Calculations on the Ru(acac)2(CO)2/purge/HCHO/purge cycle for thermal ALD of Ru on Ru(0001) (doses: 10 Pa for 2 s then 100 Pa for 10 s, with 5 s purges, acac: acetylacetonate) with a mean-field microkinetic model on RPBE//rev-vdW-DF2 (worse than guessing on published processes) (remark: this model missed its lab check; the model has no sink for the precursor's carbon, so any that stays limits growth; no growth of Ru, with solid C favoured; that may be false, as this functional puts deposition too far uphill) yield a net Ru growth per cycle at 100 °C of 0.00 atoms/nm², a net Ru growth per cycle at 300 °C of 0.00 atoms/nm² and a net Ru growth per cycle at 400 °C of 0.00 atoms/nm².